We ran r2SCAN+rVV10 on single rhodium atom on free-standing graphene with a four-atom vacancy centred on one C with its three neighbours, its 6 edge atoms each bonded to one H (adatom binding site, substrate supercell of 74 atoms) and found that its work function (on the atom's side) is 4.24 eV.